First-principles data

When a pair of neutral Mn and Sn atoms in vacuum (putative electronic ground state) is calculated with scalar-relativistic r2SCAN, the energy of the next electron configuration found above the lowest (2 Å apart) is 0.89 eV, the energy of the next electron configuration found above the lowest (2.2 Å apart) is 0.71 eV and the energy of the next electron configuration found above the lowest (2.4 Å apart) is 0.56 eV.
We ran detailed balance with unit sticking on optB88-vdW//rev-vdW-DF2 on CH3 on the Al-terminated (110) surface of Al3Ti (remark: the same calculation in rev-vdW-DF2 missed its lab check on binding energies) and found that its log10 of the desorption rate constant in s⁻¹ (200 °C) is -4.4, its log10 of the desorption rate constant in s⁻¹ (300 °C) is -1.0 and its log10 of the desorption rate constant in s⁻¹ (400 °C) is 1.3.
We ran HSE06 on V_Si near the Si4O5N2/Si(001) interface (site with 4 bonded Si neighbours, 8.9 Å into Si from interface 2) (remark: one site in one model; this method missed its lab check) and found that its isotropic Si-29 hyperfine coupling of the atom with the most spin (charge state -1) is -314.9 MHz.
When the reaction Si-CH3 + NH3 → Si-NH2 + CH4 of one molecule with one Si-CH3 bond in Si22C22O33H66 model of organosilicate glass (SiCOH) with a methyl-to-silicon ratio of 1 (one site picked for a low-lying TS, d(Si–C) = 1.84 Å, attacked Si bound to 3 O + 1 C, leaving C to 3 H + 1 Si, ∠Si–C–X = 111°, 111°, 112°) is calculated with r2SCAN+rVV10 (remark: this method missed its lab check on reaction energies; the glass is a bond-switching model), the free energy of reaction (each gas at 1 bar, with the by-product removed to the gas, 25 °C) is -0.73 eV, the free energy of reaction (each gas at 1 bar, with the by-product removed to the gas, 400 °C) is -0.68 eV and the free energy of reaction (each gas at 1 bar, with the by-product removed to the gas, 900 °C) is -0.61 eV.
When Al-doped monoclinic ZrO2 (P21/c) with Al on 18.8% of cation sites and charge-compensating vacancies on 4.69% of O sites (zero stress, one Zr26Al6O61 special quasirandom structure (SQS)) is calculated with r2SCAN+rVV10 (remark: not checked against measurements), the mean optical permittivity is 4.55.
We ran r2SCAN+rVV10 on a free-standing (101) film of 4 cation layers cut from polar orthorhombic (Pca21) ZrO2 (polar axis c, bare) (remark: not checked against measurements) and found that its mean bond length in cation layer 1 (counted from the polarization's positive face) is 2.073 Å, its mean bond length in cation layer 2 (counted from the polarization's positive face) is 2.138 Å, its mean bond length in cation layer 3 (counted from the polarization's positive face) is 2.126 Å and its mean bond length in cation layer 4 (counted from the polarization's positive face) is 2.067 Å.
We ran r2SCAN ΔSCF on r2SCAN+rVV10 geometries on an O atom (in C4H8O; bonded to C, and to Si of the surface) of reacted butanal (inserted into a surface Si-O bond) on amorphous SiO2 with 4.1 F atoms/nm² (θ = 0.69 nm⁻²) (remark: its lab check passed, but had no case like this; one small patch, and a learned potential made the glass; the surface is metastable, as it has a lower form; other products may be lower) and found that its core-level O 1s binding energy (from the vacuum level of the adsorbate-free surface, calibrated to one measured line) is 538.42 eV, its core-level O 1s binding-energy shift (relative to the substrate's own line) is -0.38 eV, its initial-state part of the O 1s shift (relative to the substrate's own line) is -0.31 eV and its final-state (screening) part of the O 1s shift (relative to the substrate's own line) is -0.07 eV.
When an unsupported 0.77-nm-thick nanosheet with (100) faces, made of iridium (No. 225) (slab of 4 atomic layers, ordered Cl adlayer (6.7 atoms/nm²) on the top surface, 300 K, transport along [001]) is calculated with PBEsol + non-self-consistent spin-orbit coupling on rescaled r2SCAN geometries (remark: not checked against measurements), the ballistic conductance per width is 13.4 G₀/nm, the ballistic conductance per cross-sectional area is 1.35 ×10¹⁵ S/m², the ratio to the bulk's ballistic conductance per area is 0.694, the ratio to the bulk's conductivity (at the same constant relaxation time) is 0.382 and the ratio to the clean film's ballistic conductance (along the same crystal direction) is 0.734.
When the reaction C6H13S* → C6H12 + S* + H* at a full inhibitor layer of hexanethiol (bound by HexSH + OH* → C6H13S* + H2O; 4.2 per nm²) on a-HfO2 with an OH site density of 6.7 sites/nm² (surface cell area 1.19 nm²) is calculated with transition-state theory on HSE06-D3(BJ)//r2SCAN+rVV10 (remark: r2SCAN+rVV10 missed its lab check on layers' densities and losses; one patch of a glass that a learned potential made; with estimated vibrations), the log10 of the rate constant of the forward reaction in s⁻¹ (250 °C) is -7.1.
We ran transition-state theory on rev-vdW-DF2//r2SCAN+rVV10 on the reaction [C6H5N]H* + MoO2Cl2 → [C6H5N]MoO2Cl* + HCl at a full inhibitor layer of aniline (bound by aniline + OH* → C6H6N* + H2O; 4.5 per nm²), less one molecule per cell, on a-Al2O3 with an OH site density of 7.2 sites/nm² (1.11 nm² slab cell, gas phase at 10 Pa) (remark: not checked against measurements; one patch of a glass that a learned potential made; the slab has a lower form; with estimated vibrations) and found that its log10 of the net rate per site in s⁻¹, ignoring competing reactions (250 °C) is -3.5, its log10 of the net rate per site in s⁻¹, ignoring competing reactions (400 °C) is -3.0 and its log10 of the net rate per site in s⁻¹, ignoring competing reactions (550 °C) is -2.6.
When the surface reaction H2* + Cl* → HCl* + H* on the Si-terminated CoSi2(111) surface is calculated with rev-vdW-DF2, the H-H distance in the transition state (breaking bond) is 1.06 Å, the H-Cl distance in the transition state (forming bond) is 1.54 Å, the magnitude of the transition state's imaginary frequency (rigid slab) is 720 cm-1, the net Bader charge on the adsorbate in the transition state is -0.62 e and the zero-point correction to the forward barrier is -0.01 eV.
When the gas-phase dissociation GeHEt2⁻ → GeEt2 + H⁻ is calculated with ωB97M-V//ωB97X-D3(BJ) (remark: not checked against measurements), the dissociation energy at 0 K is 2.85 eV.
We ran rev-vdW-DF2//r2SCAN+rVV10 on the reaction H* + H* → H2(g) (recombinative desorption) at neighbouring atoms of two dimers in one row (Si-H and Sn-H) on clean Si(001)-(2×1) apart from the reaction site (2.36 nm² supercell) (remark: not checked against measurements; a state with two lone dangling bonds may have a lower, spin-polarized form) and found that its reaction energy (to the separated products) is 0.59 eV and its reaction energy (to the adsorbed products, before desorption) is 0.82 eV.
When random vacancies on the Si sublattice of zirconium disilicide (No. 63) (2.9 defects per 100 lattice sites, i.e. 4% of the Si sublattice) is calculated with PBEsol, the density is 4.94 g/cm³ and the volume change from the perfect crystal with as many sites (uncertain by 0.5 points or more) is -0.5 %.
When an extra Ru atom in amorphous Ta3N5 (Fermi level at mid-gap) is calculated with DD-PBE0 on r2SCAN geometries (remark: not checked against measurements; a learned potential made the glass), the most stable charge state is 2 e.
We ran scalar-relativistic LDA on an isolated pair of neutral Ti and Tc atoms (lowest electronic state found, relative to the separate atoms) (remark: not checked against measurements) and found that its interaction energy (0.6 Å apart) is 903.7 eV, its interaction energy (0.7 Å apart) is 517.0 eV, its interaction energy (0.8 Å apart) is 289.1 eV, its interaction energy (0.9 Å apart) is 163.4 eV, its interaction energy (1 Å apart) is 92.83 eV and its interaction energy (1.1 Å apart) is 51.50 eV.